Calculated properties

At the DFT (r2SCAN) level, CuZn4Al (Fmmm) shows a states at the Fermi level per eV per atom of its element (Cu 3d) of 0.048, a states at the Fermi level per eV per atom of its element (Zn 3d) of 0.006 and a states at the Fermi level per eV per atom of its element (Al 3p) of 0.27.
According to r²SCAN+rVV10, K6IBr5 (C2/m, #12) has a hole mass (at 9° from [101]) of 4.3 m_e, a hole mass (at 9° from [10−1]) of 7.8 m_e and a hole mass (along b) of 8.1 m_e.
According to DFT (r2SCAN), Bi2Zr8S (C2/m, #12) has a mean Bader charge (Zr) of 0.60 e, a mean Bader charge (Bi) of -1.55 e and a mean Bader charge (S) of -1.68 e.
At the r²SCAN+rVV10 level, PuBiRb2Te4 (P2/m, #10) shows a net moment of 0.00 μB per atom.
According to r²SCAN+U, orthorhombic MnYO3 (Pnma, #62) has an electrons per atom (filled shells, Y 4d) of 1.2, a band centre from the valence band top (filled shells, Y 4d) of -4.31 eV, an electrons per atom (filled shells, Mn 3d) of 4.9, a band centre from the valence band top (filled shells, Mn 3d) of -4.24 eV, an electrons per atom (filled shells, O 2p) of 5.0 and a band centre from the valence band top (filled shells, O 2p) of -3.81 eV.
At the DFT (r2SCAN) level, Sn4Ca3SrO12 (Pm, #6) shows an energy above hull of 8 meV/atom, a cohesive energy of 5.25 eV/atom, a density of 5.76 g/cm³ and a formation energy with spin-orbit coupling of -2.482 eV/atom.
At the r²SCAN+rVV10 level, RhF5 (C2/c, #15) shows a mean electron mass of 48.00 electron masses.
According to DFT (r2SCAN), L21 GaNbNi2 has an absorption of a small sphere in water (400 to 700 nm) of 8.1 μm²/μm³ and an absorption of a small sphere in water (700 to 1350 nm) of 5.7 μm²/μm³.
According to DFT (r2SCAN), Al3PdSr (I4mm, #107) has a mean interband ε2 from 800 to 2500 nm of 34.
At the r²SCAN+rVV10 level, RuSe (P4/nmm, #129) shows a plasma frequency of 3.46 eV, a rms Fermi velocity of 4.89 ×10⁵ m/s, a resistivity times mean free path of 21.2 ×10⁻¹⁶ Ω m², a lowest plasma frequency of 1.38 eV, a highest plasma frequency of 4.12 eV and a resistivity times mean free path along best axis of 14.9 ×10⁻¹⁶ Ω m².
At the r²SCAN+rVV10 level, C16H14CaO8 (C2/c) shows an elastic constant (C11) of 30.6 GPa, an elastic constant (C12) of 9.9 GPa, an elastic constant (C13) of 14.3 GPa, an elastic constant (C22) of 22.4 GPa, an elastic constant (C23) of 9.2 GPa and an elastic constant (C33) of 37.8 GPa.
According to r²SCAN+SOC, CaHF (F-43m, #216) has a valence spin splitting of 0.00 meV and a conduction spin splitting of 0.00 meV.